According to HSE, Pd$_{Te}$ in paratellurite (tellurium dioxide) (remark: this charge state isn't settled) has a distance from the Pd atom to its nearest neighbour, O (charge +3) of 1.90 Å, a displacement of the Pd atom from the lattice site (charge +3) of 1.06 Å, a distance from the Pd atom to its nearest neighbour, O (charge +1) of 1.89 Å, a displacement of the Pd atom from the lattice site (charge +1) of 0.45 Å, a distance from the Pd atom to its nearest neighbour, O (charge -1) of 1.95 Å and a displacement of the Pd atom from the lattice site (charge -1) of 0.38 Å.